According to WC, C54-TiSi2 has a density of states within about 0.2 eV of the Fermi level of 0.364 states/eV per atom.

At the PBEsol level, Ba2PdO3(100) surface [Immm] (7.7 Å film) shows a density of states within about 0.2 eV of the Fermi level of 0.206 states/eV per atom.